Calculated properties

- Ba2LaTaO6 (space group R-3): DFT (r2SCAN) (remark: doubtful: it includes the strain energy of another functional's geometry) E_f -3.39 eV atom⁻¹
- MoSeTe, two-dimensional crystal, +3% biaxial strain in its plane: DFT-PBEsol (remark: doubtful) CBM depth below vacuum 4.52 eV
- Ba₂HfZrO₆ (space group Fm3̄m), -3% biaxial strain in the (001) plane: HSE06@PBE calculated energy gap 5.15 eV
- Pb₄S₂SeTe (space group I4̄m2): MACE-MPA-0 (machine-learned potential) lowest optical phonon frequency at Γ (imaginary shown as negative) -59.87 cm^-1
- α′-Ag3In (space group Pm-3m): r2SCAN+D4 calculated energy gap 0.00 eV
- Ti5SiC6 (space group P31m): DFT (r2SCAN) volume per atom 11.7 A^3/atom
- Ti2CGe MAX phase (space group P63/mmc): DFT (r2SCAN) D(E) averaged from about 0.2 eV below to about 0.2 eV above EF 0.396 states/eV per atom
- NbZrGe₂O₈ (space group Pmm2): PBE+D3(BJ) mass density 5.905 g cm⁻³, mean distance to the closest neighbouring atom 1.949 Å, lattice constant a 3.422 Å, lattice constant b 3.526 Å, c-axis length 10.66 Å, mean distance between the niobium site and the 4 closest atoms 1.944 Å
- Ga₃PAs₂ (space group P3m1), -1% uniaxial strain along [1-100]: MACE-MPA-0 (machine-learned potential) strain-induced change in total energy 0.695 meV atom⁻¹, σ_uniaxial (tensile > 0) -0.976 GPa
- InNa₂AgO₂ (space group I4mm): DFT-PBEsol volume per atom 16.9 A^3/atom
- NaBiHf₂O₆ (space group Fm3̄m): DFT (LDA) volume per atom 13.2 A^3/atom
- K₂HgO₂ (space group I4/mmm), -3% biaxial strain in the (110) plane: HSE06@PBE calculated minimum vertical band gap 3.855 eV